Calculated properties

hydrolysis of the Zn–Te bond in the ZnTe cluster model Zn(OH)(H2O)2-TeH by H2O in aqueous solution, 3 further explicit waters, in pure water, hydrolysis | ωB97M-V/SMD//B3LYP-D4 (remark: this method missed its lab check; the vibrations don't confirm a saddle; includes the metal's uptake of water; the metal may hold too few waters) | TS electronic energy relative to free reactants (Zn-Te bond breaking) -21.1 kJ mol⁻¹
GeH2(SiH3)-H cluster modelling SiGe, with its Ge-H bond oxidized by CH3C(O)OOH + HF in aqueous solution, 3 further explicit waters, etchant at 1 mol/L, its parts already together, one-step oxidation | ωB97M-V/SMD//B3LYP-D4 (remark: this method missed its lab check; probably too high, as this functional overestimates saddles with a long O-O bond) | electronic energy of the transition state relative to the separated reactants (Ge-O forms, H-O forms, Ge-H breaks and O-O breaks) 95.6 kJ/mol
the aqueous oxidation of the Si-H bond of SiH2(GeH3)-H (a cluster model of SiGe) by H2O2 with HCl, 3 further explicit waters, etchant at 1 mol/L, its parts already together, one-step oxidation | ωB97M-V/SMD//B3LYP-D4 (remark: this method missed its lab check; probably too high, as this functional overestimates saddles with a long O-O bond) | electronic energy of the transition state relative to the separated reactants (Si-O forms, H-O forms, Si-H breaks, O-O breaks and H transfer) 107.8 kJ/mol